formula & case & theory & result \\
\hline
Co-decorated (11-24)[1-100] symmetric tilt grain boundary in hcp Ru & substitutional at Ru site, 3.1 solute atoms/nm² & r2SCAN & minimum Co-Ru internuclear distance 2.29 Å; cobalt solute charge by Bader partitioning 0.18 e; increase in normal expansion over the pure, solute-free grain boundary -0.08 Å \\
Σ3 (112)[1-10] symmetric tilt grain boundary of CsCl-structured RuAl with substitutional Co on Al sites & boundary loaded with 1.15 solute atoms per nm² & r2SCAN & minimum Co-Ru internuclear distance 2.48 Å; minimum Co-Al internuclear distance 2.99 Å; cobalt solute charge by Bader partitioning 0.23 e; increase in normal expansion over the pure, solute-free grain boundary 0.00 Å \\